{"compound": "amorphous form of InGaZnO₄", "system": "In atom (neighbours O at 2.11, 2.16, 2.17, 2.19 and 2.30 Å; nearest metal Zn at 3.09 Å), defect-free, quenched sample 7", "method": "DFT (r2SCAN)", "remark": "not checked against measurements; a learned potential made the glass", "initial-state indium 1s core-electron binding energy minus its mean value in the film without defects [eV]": 0.66}